formula; case; functional; remark; result
the reaction SiFCH3* → SiCH3* + F* on Si-terminated hexagonal MoSi2(10-11); -; harmonic transition-state theory on r2SCAN+rVV10//rev-vdW-DF2; the same calculation in rev-vdW-DF2 missed its lab check on barriers; "log10 k_fwd (s⁻¹) at 200 °C 7.7; log10 k_fwd (s⁻¹) at 300 °C 8.5; log10 k_fwd (s⁻¹) at 400 °C 9.0; log10 of the reverse rate constant in s⁻¹ at 300 °C, per site at unit coverages 6.8"
the reaction CH2C* → CHC* + H* on Al/Ni-terminated NiAl(110); -; harmonic transition-state theory on optB88-vdW//rev-vdW-DF2; the same calculation in rev-vdW-DF2 missed its lab check on barriers; "log10 k_fwd (s⁻¹) at 200 °C 4.2; log10 k_fwd (s⁻¹) at 300 °C 5.7; log10 k_fwd (s⁻¹) at 400 °C 6.7; log10 of the reverse rate constant in s⁻¹ at 300 °C, per site at unit coverages 6.5"
cyclo[C(CH₂)CCHCHCH]* → cyclo[C(CH)CCHCHCH]* + H* on Si-terminated PtSi(011) (b < a < c); -; harmonic transition-state theory on rev-vdW-DF2; this method missed its lab check on barriers; "log10 k_fwd (s⁻¹) at 200 °C 0.6; log10 k_fwd (s⁻¹) at 300 °C 2.8; log10 k_fwd (s⁻¹) at 400 °C 4.4; log10 of the reverse rate constant in s⁻¹ at 300 °C, per site at unit coverages 1.0"
elementary reaction Ta(CH₃)₃(NH₂)Cl₂* + H* → Ta(CH₃)₂(NH₂)Cl₂* + CH₄* on ε-TaN(101̄1) with N termination; -; harmonic transition-state theory on RPBE//rev-vdW-DF2; "a bond is so stretched that an adsorbate may be little more than its pieces; a pose with a barely broken bond is lower; the barrier may be far too high, as the path may not begin at the reactant's lowest pose; the path may not begin at the reactant's pose"; "base-10 logarithm of the per-site forward rate constant in s⁻¹ at 200 °C and unit coverages -0.9; base-10 logarithm of the per-site forward rate constant in s⁻¹ at 300 °C and unit coverages 1.6; base-10 logarithm of the per-site forward rate constant in s⁻¹ at 400 °C and unit coverages 3.4"
the reaction H2O* + I* → HI* + OH* on Al/Sc-terminated Al3Sc(111); -; harmonic transition-state theory on r2SCAN+rVV10//rev-vdW-DF2; the same calculation in rev-vdW-DF2 missed its lab check on barriers; "base-10 logarithm of the per-site forward rate constant in s⁻¹ at 200 °C and unit coverages 1.5; base-10 logarithm of the per-site forward rate constant in s⁻¹ at 300 °C and unit coverages 3.1; base-10 logarithm of the per-site forward rate constant in s⁻¹ at 400 °C and unit coverages 4.2; log10 of the reverse rate constant in s⁻¹ at 300 °C, per site at unit coverages 9.1"
reaction Co(CH3C(O)CHC(CH2)O)(acac)* → Co(acac)* + CH3C(O)CHC(CH2)O* on Si-terminated CoSi2(111); acac: acetylacetonate; harmonic transition-state theory on optB88-vdW//rev-vdW-DF2; "the same calculation in rev-vdW-DF2 missed its lab check on barriers; the barrier may be too low, as DFT didn't follow the whole path; the barrier may be far too high, as the path may not begin at the reactant's lowest pose"; "log10 k_fwd (s⁻¹) at 200 °C 9.9; log10 k_fwd (s⁻¹) at 300 °C 10.4; log10 k_fwd (s⁻¹) at 400 °C 10.8; log10 of the reverse rate constant in s⁻¹ at 300 °C, per site at unit coverages 5.2"
CH₄* → CH₃* + H* on Rh(111) precovered with 4.0 CH/nm²; A = 1.01 nm²; harmonic transition-state theory on r2SCAN+rVV10//rev-vdW-DF2; "the same calculation in rev-vdW-DF2 missed its lab check on clean surfaces' barriers; the slab's lower magnetic state isn't used"; "log10 k_fwd (s⁻¹) at 200 °C 5.8; log10 k_fwd (s⁻¹) at 300 °C 6.7; log10 k_fwd (s⁻¹) at 400 °C 7.3; log10 of the reverse rate constant in s⁻¹ at 300 °C, per site at unit coverages 8.1; log10 γ (reaction probability per gas-phase collision with the surface, no blocking by the layer, 300 °C) -4.0"
the reaction CH3C(O)N* → CH3CO* + N* on Co(0001); -; harmonic transition-state theory on optB88-vdW//rev-vdW-DF2; the same calculation in rev-vdW-DF2 missed its lab check on barriers; "log10 k_fwd (s⁻¹) at 200 °C 4.0; log10 k_fwd (s⁻¹) at 300 °C 5.4; log10 k_fwd (s⁻¹) at 400 °C 6.4; log10 of the reverse rate constant in s⁻¹ at 300 °C, per site at unit coverages 7.3"
the reaction RuO4* → RuO3* + O* on Ru(0001) precovered with 5.9 NH per nm²; 1.02 nm² cell; harmonic transition-state theory on rev-vdW-DF2; "this method missed its lab check on clean surfaces' barriers; an adsorbed state may be short-lived; may be too fast, as any rise to the separated fragments isn't counted"; "log10 k_fwd (s⁻¹) at 200 °C 12.4; log10 k_fwd (s⁻¹) at 300 °C 12.4; log10 k_fwd (s⁻¹) at 400 °C 12.5"
step H₂* + F* → HF* + H* on Mo(110) with a preadsorbed F coverage of 10.7 nm⁻²; A = 1.12 nm²; harmonic transition-state theory on RPBE//rev-vdW-DF2; "an adsorbed state may be short-lived; the layer rearranges into a higher form than its reference, and a lower one may exist; the layer has a lower arrangement that the search missed"; "base-10 logarithm of the per-site forward rate constant in s⁻¹ at 200 °C and unit coverages 1.9; base-10 logarithm of the per-site forward rate constant in s⁻¹ at 300 °C and unit coverages 3.9; base-10 logarithm of the per-site forward rate constant in s⁻¹ at 400 °C and unit coverages 5.2"
CFC(O)CCO* → CFCO* + CCO* on Cu(111); -; harmonic transition-state theory on r2SCAN+rVV10//rev-vdW-DF2; the same calculation in rev-vdW-DF2 missed its lab check on barriers; "log10 k_fwd (s⁻¹) at 200 °C 7.4; log10 k_fwd (s⁻¹) at 300 °C 8.4; log10 k_fwd (s⁻¹) at 400 °C 9.2; log10 of the reverse rate constant in s⁻¹ at 300 °C, per site at unit coverages 7.0"
reaction Al(C2H5)2(EtCp)* → Al(C2H5)2* + (EtCp)* on Al-terminated RuAl(100); -; harmonic transition-state theory on optB88-vdW//rev-vdW-DF2; "the same calculation in rev-vdW-DF2 missed its lab check on barriers; no saddle, and the path may rise further"; "log10 k_fwd (s⁻¹) at 200 °C 12.0; log10 k_fwd (s⁻¹) at 300 °C 12.1; log10 k_fwd (s⁻¹) at 400 °C 12.2; log10 of the reverse rate constant in s⁻¹ at 300 °C, per site at unit coverages 11.5; log10 of the fraction of gas-phase collisions with the surface that lead to reaction at 300 °C 0.0"
cleavage of one Al–Br bond in adsorbed Al(CH₃CH(CH₂)CH₃)Br₂ to give adsorbed Al(CH₃CH(CH₂)CH₃)Br and Br on Al-terminated Al₃Ta(110); -; harmonic transition-state theory on optB88-vdW//rev-vdW-DF2; the same calculation in rev-vdW-DF2 missed its lab check on barriers; "log10 k_fwd (s⁻¹) at 200 °C 8.8; log10 k_fwd (s⁻¹) at 300 °C 9.5; log10 k_fwd (s⁻¹) at 400 °C 9.9; log10 of the reverse rate constant in s⁻¹ at 300 °C, per site at unit coverages 12.0; log10 of the fraction of gas-phase collisions with the surface that lead to reaction at 300 °C 0.0"
the reaction CCHCHC* → CHCHC* + C* on Si-terminated C54-TiSi2(111); -; harmonic transition-state theory on optB88-vdW//rev-vdW-DF2; "the same calculation in rev-vdW-DF2 missed its lab check on barriers; the surface itself rearranges; a much lower path may exist"; "log10 k_fwd (s⁻¹) at 200 °C 1.4; log10 k_fwd (s⁻¹) at 300 °C 3.5; log10 k_fwd (s⁻¹) at 400 °C 4.9; log10 of the reverse rate constant in s⁻¹ at 300 °C, per site at unit coverages 1.8"
CH₃CH* → CH₃C* + H* on Ir(111); -; harmonic transition-state theory on optB88-vdW//rev-vdW-DF2; "the same calculation in rev-vdW-DF2 missed its lab check on barriers; the saddle is mainly another motion than the bond's breaking"; "log10 k_fwd (s⁻¹) at 200 °C 12.3; log10 k_fwd (s⁻¹) at 300 °C 12.3; log10 k_fwd (s⁻¹) at 400 °C 12.3; log10 of the reverse rate constant in s⁻¹ at 300 °C, per site at unit coverages 3.4"
CNH₂* → CNH* + H* on W(110); -; harmonic transition-state theory on optB88-vdW//rev-vdW-DF2; the same calculation in rev-vdW-DF2 missed its lab check on barriers; "log10 k_fwd (s⁻¹) at 200 °C 2.8; log10 k_fwd (s⁻¹) at 300 °C 4.7; log10 k_fwd (s⁻¹) at 400 °C 6.1; log10 of the reverse rate constant in s⁻¹ at 300 °C, per site at unit coverages -1.2"
surface reaction TiI₄* + AlCl₃* ⟶ AlCl₃I* + TiI₃* on the Al-terminated Al₃Ti(110) slab; -; harmonic transition-state theory on RPBE//rev-vdW-DF2; "the program warned about an electronic state; only an estimate, as no saddle converged"; "base-10 logarithm of the per-site forward rate constant in s⁻¹ at 200 °C and unit coverages -4.1; base-10 logarithm of the per-site forward rate constant in s⁻¹ at 300 °C and unit coverages -1.1; base-10 logarithm of the per-site forward rate constant in s⁻¹ at 400 °C and unit coverages 1.0; log10 of the reverse rate constant in s⁻¹ at 300 °C, per site at unit coverages 2.4"
CNH* dissociation to CN* + H* over the Ru/Si-terminated CsCl-type RuSi(110) slab; -; harmonic transition-state theory on rev-vdW-DF2; this method missed its lab check on barriers; "log10 k_fwd (s⁻¹) at 200 °C 0.8; log10 k_fwd (s⁻¹) at 300 °C 2.8; log10 k_fwd (s⁻¹) at 400 °C 4.2; log10 of the reverse rate constant in s⁻¹ at 300 °C, per site at unit coverages 6.2"
decomposition of chemisorbed or physisorbed AlH(CH₃)₂F to surface-bound AlH(CH₃)₂ and F on Al/Ir-terminated IrAl(110); -; harmonic transition-state theory on r2SCAN+rVV10//rev-vdW-DF2; "the same calculation in rev-vdW-DF2 missed its lab check on barriers; a bond is so stretched that an adsorbate may be little more than its pieces"; "log10 k_fwd (s⁻¹) at 200 °C -0.6; log10 k_fwd (s⁻¹) at 300 °C 1.9; log10 k_fwd (s⁻¹) at 400 °C 3.7; log10 of the reverse rate constant in s⁻¹ at 300 °C, per site at unit coverages 10.2"
the reaction CH3N* → CH2N* + H* on Si-terminated Mo3Si(110); -; harmonic transition-state theory on RPBE//rev-vdW-DF2; -; "log10 k_fwd (s⁻¹) at 200 °C 3.2; log10 k_fwd (s⁻¹) at 300 °C 4.9; log10 k_fwd (s⁻¹) at 400 °C 6.0; log10 of the reverse rate constant in s⁻¹ at 300 °C, per site at unit coverages 10.5"
CH₃CCH₂* ⟶ CH₂CCH₂* + H* at the Ni-terminated (100) facet of δ-phase Ni₂Si (lattice constants b < a < c); -; harmonic transition-state theory on RPBE//rev-vdW-DF2; -; "log10 k_fwd (s⁻¹) at 200 °C 3.6; log10 k_fwd (s⁻¹) at 300 °C 5.2; log10 k_fwd (s⁻¹) at 400 °C 6.4; log10 of the reverse rate constant in s⁻¹ at 300 °C, per site at unit coverages 7.6"
the reaction SiH2Cl* → SiHCl* + H* on Si-terminated Mo5Si3(110); -; harmonic transition-state theory on RPBE//rev-vdW-DF2; -; "log10 k_fwd (s⁻¹) at 200 °C 5.5; log10 k_fwd (s⁻¹) at 300 °C 6.9; log10 k_fwd (s⁻¹) at 400 °C 7.9; log10 of the reverse rate constant in s⁻¹ at 300 °C, per site at unit coverages 6.0"
reaction CH* → C* + H* on Si-terminated tetragonal WSi2(112); -; harmonic transition-state theory on optB88-vdW//rev-vdW-DF2; "the same calculation in rev-vdW-DF2 missed its lab check on barriers; the surface itself rearranges"; "log10 k_fwd (s⁻¹) at 200 °C -5.6; log10 k_fwd (s⁻¹) at 300 °C -2.3; log10 k_fwd (s⁻¹) at 400 °C 0.0; log10 of the reverse rate constant in s⁻¹ at 300 °C, per site at unit coverages 3.6"
the reaction CHNH* → HCN* + H* on Ni/Si-terminated NiSi(111); -; harmonic transition-state theory on RPBE//rev-vdW-DF2; -; "log10 k_fwd (s⁻¹) at 200 °C 2.1; log10 k_fwd (s⁻¹) at 300 °C 4.2; log10 k_fwd (s⁻¹) at 400 °C 5.6; log10 of the reverse rate constant in s⁻¹ at 300 °C, per site at unit coverages 1.1"